{"compound": "Nb2SeS2", "space_group": "P6_322", "method": "r²SCAN+rVV10", "net magnetic moment μ [μ_B/atom]": 0.00}
{"compound": "Mn16Be8AlSi23", "space_group": "P4mm", "method": "r²SCAN", "net magnetic moment μ [μ_B/atom]": 0.00}
{"compound": "TiRu2P3", "space_group": "P2_12_12_1", "method": "r²SCAN+rVV10", "volume per atom [Å³ per atom]": 13.9}
{"compound": "Ca2WAl", "space_group": "Cmcm", "method": "r²SCAN", "remark": "the magnetic order is undecided", "net magnetic moment μ [μ_B/atom]": 0.02}
{"compound": "fluorite-type PtAl2", "system": "(111) facet", "method": "PET-MAD, on structures that it relaxed and DFT didn't", "remark": "on (111), O next to Al, H to Pt", "energy barrier for H2O(ads) dissociation from a machine learning force field (MLFF), with structures optimised by the same model [eV]": 0.35, "E_TS for H2O dissociation (relaxed and evaluated with an ML potential) [eV]": -0.40, "dissociative adsorption energy of H2O with fragments on neighboring sites, relaxed and evaluated with a machine-learned potential [eV]": -1.15}
{"compound": "VMnRuAl", "space_group": "F-43m", "method": "r²SCAN", "G [GPa]": 106, "elastic modulus [GPa]": 261}
{"compound": "OsSb2O7", "space_group": "Cmmm", "method": "r²SCAN+rVV10", "volume per atom [Å³ per atom]": 13.4}
{"compound": "NbFe2", "space_group": "Fd-3m", "method": "r²SCAN+rVV10", "volume per atom [Å³ per atom]": 13.5}
{"compound": "Na3SbTeSe3", "space_group": "R3m", "method": "r²SCAN+rVV10", "enthalpy of formation [eV/atom]": -0.81}
{"compound": "Lu3MgZrN5", "space_group": "P3m1", "system": "(01-12) facet", "method": "r²SCAN", "surface energy γ [J m⁻²]": 1.74}
{"compound": "CuAlSn2", "space_group": "P-1", "method": "r²SCAN", "ρ_calc [g/cm3]": 5.58, "decomposition energy ΔE_d (compound minus competing phases) [meV atom⁻¹]": 71, "cohesive energy [eV/atom]": 3.55, "electronic density of states at the Fermi level N(E_F) [per eV per atom]": 0.17}
{"compound": "YCu6O8", "space_group": "Fm-3m", "method": "r²SCAN+U", "ρ_calc [g/cm3]": 5.02, "decomposition energy ΔE_d (compound minus competing phases) [meV atom⁻¹]": 73, "electronic density of states at the Fermi level N(E_F) [per eV per atom]": 0.11}